At the transition-state theory on HSE06-D3(BJ)//r²SCAN+rVV10 with a ωB97M-V cluster correction level, the etch step (*O)2SiF2 + HF(g) + H2O(g) → (*O)SiF3 + *OH + H2O(g) (HF breaking the Si-O back bond, with H2O as the proton's relay) on low-quartz SiO2 (0001) surface capped with F at 9.7 atoms per nm² (1.44 nm² cell) (remark: r2SCAN+rVV10 missed its lab check on barriers; a barrierless path may exist; the saddle may be that of another motion) shows a log10 k (k in s⁻¹, reaction from the adsorbed state, 25 °C) of -4.0, a log10 k (k in s⁻¹, reaction from the adsorbed state, 250 °C) of 2.1 and a log10 k (k in s⁻¹, reaction from the adsorbed state, 600 °C) of 5.3.